Simulation summary

O1 Zn1 Zr2 (Cmcm) by r2SCAN meta-GGA → computed energy gap 0.00 eV
Ag1 Se2 Y1 (P212121), (001) facet, 6.8 Å film by HSE03 → computed energy gap 3.01 eV
H4 Pd1 Rb2 (I4/mmm) by HSE06 hybrid DFT → computed energy gap 3.81 eV
L12 PtNi3 (Pm-3m), (111) facet, 8.3 Å film by HSE06 hybrid DFT → computed energy gap 0.00 eV
TiPdSi (Pnma) by EV93 → computed energy gap 0.00 eV
Bi1 Sb1 Se1 Te2 (R-3m) by MS0 → computed energy gap 0.18 eV
Ag2 Ba3 Zn4 (C2/m), (001) facet, 8.9 Å film by BEEF-vdW → computed energy gap 0.00 eV
Ca2Sn2AsP (P4mm) by OFR2 → computed energy gap 0.00 eV
Mo4 Ta1 Ti2 W2 (C2/m), (001) facet, 20.1 Å film by DFT (PBEsol) → computed energy gap 0.00 eV
Ir1 Rh2 (I41/amd), (001) facet, 5.7 Å film by HSE06 hybrid DFT → computed energy gap 0.00 eV
Se3 Sn3 Te1 (P21/m), (100) facet, 8.8 Å film by optB86b-vdW → computed energy gap 0.00 eV
Ca5Au4Ge (P4/mmm), (110) surface, 10.0 Å film by optB88-vdW → computed energy gap 0.00 eV
N1 Zr2 (P-3m1), (10-10) facet, 8.5 Å film by HSE06 hybrid DFT → computed energy gap 0.00 eV
Ni1 Se6 Ta2 (C2/m), free-standing 2D crystal, 1 layer by HSE06+D3(BJ) → computed energy gap 0.00 eV
H4 K2 Pt1 (P42/mnm), (100) facet, 8.3 Å film by HSE06 hybrid DFT → computed energy gap 4.04 eV
Pd6 Pt2 V1 (Fmmm), (100) facet, 3.8 Å film by MS-PBEl → computed energy gap 0.00 eV
C1 Na1 (Immm), (010) facet, 10.8 Å film by HSE12 → computed energy gap 4.96 eV
Pd6Sn2Si (P-62m), (10-10) surface, 12.0 Å film by vdW-DF-cx → computed energy gap 0.00 eV
S7 Se1 Sn2 Zr2 (Pm) by HSE12 → computed energy gap 1.17 eV
Mo3 Te8 W1 (Pm) by OFR2 → computed energy gap 0.00 eV
As5 Sb3 Sc10 Se2 (Pm) by HSE06 hybrid DFT → computed energy gap 0.00 eV
Nb2 O15 Sr5 V2 (P3m1) by r²SCANh → computed energy gap 2.72 eV
Sc4Rh3Cu (P4/mmm), (110) surface, 9.0 Å film by DFT (PBEsol) → computed energy gap 0.00 eV
Al1 Ir1 Mg1 Ti1 (F-43m) by HSE06 hybrid DFT → computed energy gap 1.65 eV